| formula | symmetry | system | theory | result |
|---|---|---|---|---|
| MgCd3S4 | P-43m | -2.4% biaxial strain in the (001) plane, other dimensions held | hybrid DFT (HSE06) | average distance from each atom to its closest neighbor 2.450 Å; minimum distance from Mg to its nearest neighbors 2.416 Å; first-shell Mg bond distance (max.) 2.416 Å |
| BaPdAlSi2 | I-4m2, #119 | - | DFT (r2SCAN) | density of states within about 0.2 eV of the Fermi energy 0.278 states/eV per atom; intraband plasma frequency ωp (isotropic average) 4.137 eV; Drude ħω_p (ab-plane component) 4.539 eV; ħω_p,c 3.186 eV; direction-averaged ρλ 20.72 10⁻¹⁶ Ω m²; basal-plane ρλ 18.17 10⁻¹⁶ Ω m² |
| D022 Pd3In | - | +2% equibiaxial strain in (110) | DFT (LDA) | mean atomic volume 15.5 Å³/atom |
| VTiSn2C4 | P3m1, #156 | - | DFT (PBEsol) | ΔEf 0.51 eV/atom |